Simulation summary

Formula	Space group	Case	Theory	Theoretical band gap [eV]
PtNb₂Se₆	C2/m	freestanding sheet, 1 layer	rVV10	0.00